DFT results

Formula  Symmetry  Case  Method  Remark  Result
ordered CuIn0.5Ga0.5O2  P2/m  uniaxial ε_[100] = -3%, ε_⊥ = 0  revPBE+D3(BJ)  doubtful  directionally averaged hole effective mass (harmonic mean) 1.019 m0
ordered Cd0.5Zn0.5S  Pm  biaxially strained by +1.5% in the (001) plane  PBE+D3(BJ)  -  calculated E_g^dir 1.380 eV
NbTiC2  P4/mmm  -  GGA-PBE  -  volume per atom 10.8 Å3/atom
InAlAsBi  P3m1  on the lattice of InAlAsSb  GGA-PBE  -  mean NN distance 2.635 Å; mean Bi-site bond distance (CN = 4) 2.793 Å